film of WNi<sub>4</sub> on GaN(10-10)
functional: r2SCAN with HSE06 band edges
remark: this method failed its lab check
electron barrier: 1.23 eV
hole barrier: 1.92 eV

Fd-3m YIr<sub>2</sub>(111) deposited on P6<sub>3</sub>/mmc LiO(0001)
functional: r2SCAN+rVV10 with HSE06 band edges
remark: this method failed a lab check: a barrier's change between two metals on one substrate
electron barrier: 1.81 eV
hole barrier: 2.56 eV